First-principles data

Q: What does RPBE give for a 2D slab of SnTe4Zr in P2/m (thickness 1 layer) (remark: doubtful)?
A: The density of states N(E) averaged over approximately EF ± 0.2 eV is 0.305 states/eV per atom.

Q: What does r2SCAN+rVV10 give for the (001) surface of RuRhO4 in P21/c (5.1 Å film)?
A: The density of states N(E) averaged over approximately EF ± 0.2 eV is 0.431 states/eV per atom.

Q: What does DFT-LDA give for MoPt2-type VPt2 in Immm?
A: The density of states N(E) averaged over approximately EF ± 0.2 eV is 0.722 states/eV per atom and the Fermi-surface average of vF is 4.457 10⁵ m/s.

Q: What does DFT (PBE) give for the (001) facet of CrB-type BNb (7.9 Å thick) (remark: doubtful)?
A: The density of states N(E) averaged over approximately EF ± 0.2 eV is 0.293 states/eV per atom.

Task: estimate the DFT (PBEsol) result for the (110) surface of TiRhCoAl in P4mm (6.4 Å film).
Answer: density of states N(E) averaged over approximately EF ± 0.2 eV 0.533 states/eV per atom

Q: What does DFT (PBEsol) give for the (001) facet of rock-salt CHf in Fm-3m (7.0 Å thick)?
A: The density of states N(E) averaged over approximately EF ± 0.2 eV is 0.171 states/eV per atom.

Q: What does RPBE give for the (10-10) facet of D019 Co3Mo in P63/mmc (13.3 Å thick)?
A: The density of states N(E) averaged over approximately EF ± 0.2 eV is 0.819 states/eV per atom, the spin polarization near the Fermi level is -30.43 % and the largest on-site spin moment is 1.523 Bohr magnetons.

Task: estimate the DFT (PBEsol) result for the (010) facet of PdSi2Ti in Pmc21 (9.5 Å thick).
Answer: density of states N(E) averaged over approximately EF ± 0.2 eV 0.552 states/eV per atom

Task: estimate the DFT (PBE) result for C2TaV in R-3m.
Answer: density of states N(E) averaged over approximately EF ± 0.2 eV 0.391 states/eV per atom and Fermi-surface average of vF 5.071 10⁵ m/s

Q: What does WC give for rock-salt CTi in Fm-3m?
A: The density of states N(E) averaged over approximately EF ± 0.2 eV is 0.153 states/eV per atom and the Fermi-surface average of vF is 5.577 10⁵ m/s.

Task: estimate the vdW-DF2 result for IrLaSi3 in I4mm.
Answer: density of states N(E) averaged over approximately EF ± 0.2 eV 0.334 states/eV per atom

Task: estimate the PBE+U result for the (100) facet of rutile O2V (4.6 Å thick) (remark: doubtful: the cells may be in different spin or electronic states, so their differences needn't come from the stated change).
Answer: density of states N(E) averaged over approximately EF ± 0.2 eV 0.220 states/eV per atom

Task: estimate the DFT (PBE) result for a film with its surfaces parallel to the (10-10) planes of Ru (~7 Å thick).
Answer: density of states N(E) averaged over approximately EF ± 0.2 eV 1.478 states/eV per atom

Q: What does DFT (PBEsol) give for the (110) surface of rock-salt HfN in Fm-3m (4.8 Å film)?
A: The density of states N(E) averaged over approximately EF ± 0.2 eV is 0.640 states/eV per atom.

Task: estimate the DFT (PBE) result for Si4TaTi in Amm2.
Answer: density of states N(E) averaged over approximately EF ± 0.2 eV 0.434 states/eV per atom

Task: estimate the DFT (PBEsol) result for the (110) facet of α-Fe (4.0 Å thick).
Answer: density of states N(E) averaged over approximately EF ± 0.2 eV 1.199 states/eV per atom, spin polarization near the Fermi level -54.26 % and largest on-site spin moment 2.599 Bohr magnetons